We ran SevenNet-0 (machine-learned potential) on AlCr3 (Pm-3n, #223) and found that its average volume per atom is 12.3 Å³ per atom.
We ran hybrid DFT (HSE06) on Ni2Ba3O5 (Immm, #71) and found that its largest atomic spin magnetic moment is 0.009 Bohr magnetons.